First-principles data

transition-state theory on rev-vdW-DF2//r²SCAN+rVV10 run on Si(111) with one H bonded to every outermost Si atom, etch step (*Si)2Si(OH)2 + HF(g) → (*Si)SiF(OH)2 + *SiH (HF breaking the Si-Si back bond; once the site has reacted with 1 H2O), 1.15 nm² cell (remark: r2SCAN+rVV10 missed its lab check on barriers) finished: log10 of the gas-surface reaction rate per open site in s⁻¹ at 1 Torr and 25 °C, gas phase as the initial state = -13.7, log10 of the gas-surface reaction rate per open site in s⁻¹ at 1 Torr and 250 °C, gas phase as the initial state = -6.8, log10 of the gas-surface reaction rate per open site in s⁻¹ at 1 Torr and 600 °C, gas phase as the initial state = -3.1, base-10 logarithm of the forward rate constant in s⁻¹ at 25 °C, with the adsorbed state as the initial state = -11.3, base-10 logarithm of the forward rate constant in s⁻¹ at 250 °C, with the adsorbed state as the initial state = -1.1, base-10 logarithm of the forward rate constant in s⁻¹ at 600 °C, with the adsorbed state as the initial state = 4.4